Simulation summary

Cu4CsSe3 (P4/mmm, tetragonal) by r²SCAN -> atomic volume 21 Å³/atom
Bi4Pd4Ba3 (Pmmm, orthorhombic) by r2SCAN+rVV10 -> atomic volume 29 Å³/atom
SnIn4BiSe8 (R3m, rhombohedral) by r2SCAN+rVV10 -> atomic volume 29 Å³/atom
PbCaK2Sb2 (Ibam, orthorhombic) by r2SCAN+rVV10 -> atomic volume 38 Å³/atom
AuCuCa2As2 (P-6m2, hexagonal) by r²SCAN -> atomic volume 21 Å³/atom
GaMgSb (Pnma, orthorhombic) by r²SCAN -> atomic volume 25 Å³/atom
MgCuO2 (P21/m, monoclinic) by r²SCAN -> atomic volume 10 Å³/atom
SnWTi2 (P4/mmm, tetragonal) by r²SCAN -> atomic volume 17 Å³/atom